Computed values

Formula; System; Method; Remark; Mean Bader charge (added Br bonded to 1 Ti) [e]; Mean Br-Ti bond length (added Br bonded to 1 Ti) [Å]
anatase TiO2(001) with 10.9 HBr per nm² adsorbed on the clean surface; 1.28 nm² surface cell; r2SCAN+rVV10; "a lower structure may exist; a rebuilt layer, which a real surface needn't reach; the starting surface has a lower form"; -0.55; 2.434